Computed values

Na$_{2}$ZnSn$_{2}$S$_{6}$ (Fdd2), structure from r2SCAN with the rVV10 vdW correction by PBE0 -> calculated least direct gap 3.52 eV [measured: band gap 2.71 eV (orthorhombic)]
zinc-blende GaN by r2SCAN+rVV10 -> calculated least direct gap 2.17 eV [measured: band gap 3.28 eV (zincblende)]
orpiment (As2S3) (P21/c), on the r2SCAN+rVV10 structure by evGW0 -> calculated least direct gap 3.36 eV [measured: As2S3 (phase not stated): smallest direct gap 2.9 eV (single crystal, optical absorption and reflectivity)]
Rb$_{5}$Li$_{6}$B$_{11}$O$_{22}$ (C2), r²SCAN-relaxed geometry by r2SCANh -> calculated least direct gap 5.98 eV